DFT results

LDA gives HgPb₄Se₄Te (space group I4/m) a density of states within about 0.2 eV of the Fermi level of 0.197 states/eV per atom.